When InAlO3 (space group R3m) (-2.4% biaxial strain in the (0001) plane) is calculated with GGA-PBEsol (remark: doubtful), the hole effective mass (harmonic mean over directions) is 1.375 mₑ.